{"formula": "amorphous oxide of Ga and Zn in the atomic ratio 1:1", "case": "Zn atom (with a share of the trapped electrons; neighbours O at 1.96, 2.10 and 2.13 Å; nearest metal Ga at 2.59 Å; 1.66 Å from the defect) at an O vacancy (charge 0; the missing O was bonded to 2 Ga and 1 Zn; nearest metals Ga at 1.6 Å, Zn at 1.7 Å, Ga at 2.8 Å, Zn at 3.0 Å and Ga at 3.2 Å)", "xc": "HSE06 on r²SCAN geometries", "remark": "such values missed their lab check; a learned potential made the glass", "quadrupole coupling C_Q of ⁶⁷Zn [MHz]": 29.7, "field-gradient asymmetry η": 0.89}
{"formula": "amorphous oxide of Ga and Zn in the atomic ratio 1:5", "case": "Zn atom (bonded to 4 O; 2.37 Å from the defect) at interstitial H (charge -1; as H on metal; nearest metals Zn at 1.7 Å, Zn at 2.0 Å, Zn at 2.4 Å, Zn at 2.5 Å and Zn at 2.9 Å)", "xc": "HSE06 on r²SCAN geometries", "remark": "such values missed their lab check; a learned potential made the glass; usually not the lowest form at this charge; the sign means little, as η is near 1", "quadrupole coupling C_Q of ⁶⁷Zn [MHz]": -23.1}
{"formula": "amorphous In-Zn oxide (In:Zn = 1:3)", "case": "Zn atom (bonded to 4 O at 1.92 to 2.05 Å), defect-free, quenched sample 6", "xc": "r²SCAN with semicore states", "remark": "such values missed their lab check; a learned potential made the glass", "quadrupole coupling C_Q of ⁶⁷Zn [MHz]": -18.3}
{"formula": "amorphous oxide of In and Zn in the atomic ratio 1:2", "case": "Zn atom (bonded to 4 O; 3.28 Å from the defect) at an O vacancy with one H 3.9 Å away (charge -1; as H on metal; the missing O was bonded to 1 In and 3 Zn; the metals nearest to the vacant site are In at 1.7 Å, Zn at 1.8 Å, In at 2.4 Å, In at 2.5 Å and Zn at 3.2 Å)", "xc": "LAK on r²SCAN geometries", "remark": "such values missed their lab check; a learned potential made the glass; it may ionize in a larger cell; metals trap two of the electrons, and in HSE06 such forms are almost never as stable as charge +1; includes a lasting rearrangement of the glass", "quadrupole coupling C_Q of ⁶⁷Zn [MHz]": -27.7}